First-principles data

Be3 Mg1 Se1 Te3 in R3m, no. 160, [0001] axis strained by -2.4%, remaining dimensions unchanged by PET-OMat-S (machine-learned potential) → energy relative to the unstrained cell 5.363 meV/atom, uniaxial stress, positive in tension -2.997 GPa
O2 S1 Sc2 in P-3m1, no. 164, (0001) in-plane biaxial strain of -1.5% by WC → energy relative to the unstrained cell 5.355 meV/atom, mean in-plane stress, positive in tension -4.416 GPa